{"formula": "beta-Ga2O3", "case": "K_Ga, charge -1, spin 1/2, on the Ga site with 6 O at a mean 2.00 Å, about C1 symmetry, nucleus: Ga with 4 O at 1.81 to 1.91 Å, 1.91 Å from the atom with the most spin", "xc": "DFT-HSE06", "remark": "this charge is never the stable one", "⁶⁹Ga nuclear quadrupole coupling eQV_zz/h [MHz]": 28.6, "EFG asymmetry parameter η": 0.39, "Voronoi spin population of the atom [electrons]": -0.004, "s contribution to the site's PAW-sphere spin magnetisation [electrons]": -0.004, "net p-electron spin within the atom's projector augmented-wave sphere [electrons]": -0.009, "Nd↑ − Nd↓ in the atom's PAW sphere [electrons]": 0.005}
{"formula": "In-Zn-O in the amorphous phase (In:Zn at. ratio 2:1)", "case": "O atom (bonded to 2 In and 1 Zn; 2.77 Å from the defect) at two interstitial H from a split H2 (charge 0; as one H on metal and a hydroxyl; the metals nearest to either H are Zn at 1.6 Å, Zn at 1.7 Å, In at 2.6 Å, Zn at 2.6 Å and In at 2.6 Å)", "xc": "LAK on r2SCAN geometries", "remark": "such values missed their lab check; a learned potential made the glass", "oxygen-17 quadrupolar coupling C_Q [MHz]": 3.90}
{"formula": "the reaction CH3CH2OH* → CH3CH2O* + H* on Mo(110) precovered with 2.3 (Cp) per nm²", "case": "1.75 nm² cell", "xc": "rev-vdW-DF2", "remark": "this method missed its lab check on clean surfaces' barriers; the clean surface's cell may differ in width", "coverage-induced shift of the transition-state energy from its clean-surface value, both relative to the gas phase [eV]": 0.21}
{"formula": "cubic diamond (C)", "case": "(C_i + Al_C) complex, charge 0, spin 1/2, about C1 symmetry, nucleus: C with 4 C at 1.42 to 1.57 Å and 1 Al at 2.24 Å, 2.2 Å from the atom with the most spin", "xc": "PBEsol on HSE06 geometries", "isotropic HFCC for ¹³C [MHz]": 57.5, "b(¹³C) (where A∥ = a + 2b) [MHz]": 4.39, "Voronoi spin population of the atom [electrons]": 0.033}
{"formula": "gaseous Hf(NMe2)3(NSi2H6)", "case": "name: tris(dimethylamido)(disilylamido)hafnium", "xc": "G0W0@ωB97X-D3(BJ)//ωB97X-D3(BJ)", "remark": "not checked against measurements", "binding energy of occupied level 7, counted from the highest, with levels of like energy grouped [eV]": 11.6, "binding energy of occupied level 8, counted from the highest, with levels of like energy grouped [eV]": 12.1, "binding energy of occupied level 9, counted from the highest, with levels of like energy grouped [eV]": 12.9, "binding energy of occupied level 10, counted from the highest, with levels of like energy grouped [eV]": 13.1, "binding energy of occupied level 11, counted from the highest, with levels of like energy grouped [eV]": 13.4, "binding energy of occupied level 12, counted from the highest, with levels of like energy grouped [eV]": 13.8}
{"formula": "monoclinic ZrO2", "sg": "P21/c", "case": "Cl on O's site next to interstitial F, charge -1, spin 1/2, on the O site with 3 Zr at a mean 2.09 Å, about C1 symmetry, nucleus: Cl with 4 Zr at 2.48 to 2.85 Å, 5 O at 2.54 to 2.82 Å and 1 F at 2.55 Å, part of the defect, 2.48 Å from the atom with the most spin", "xc": "PBEsol on HSE06 geometries", "remark": "the sign means little, as η is near 1", "CQ(³⁵Cl) [MHz]": -12.2}
{"formula": "Au(111) + 13.7 Cl/nm² (adsorbed on the bare surface)", "case": "removal of one surface atom as AuCl3(g), 0.87 nm² cell", "xc": "rev-vdW-DF2//r2SCAN+rVV10", "remark": "not checked against measurements; a rebuilt layer, which a real surface needn't reach; an upper bound", "lowest removal energy found among the sites, with any ligands supplied by the surface [eV]": 1.83}
{"formula": "borosilicate glass (Si30B8O72 model, Si:B = 15:4)", "case": "one CO2 molecule, at one cell's bottleneck, in a ring of 6 Si, 1 B and 7 O atoms, centred 1.88 Å from the nearest atom of the undisturbed glass, closest contact C to O 2.43 Å, at the transition state", "xc": "r2SCAN+rVV10", "remark": "the glass is a bond-switching model", "7th highest harmonic frequency from the guest-only partial Hessian [cm⁻¹]": 190, "8th highest harmonic frequency from the guest-only partial Hessian [cm⁻¹]": 150}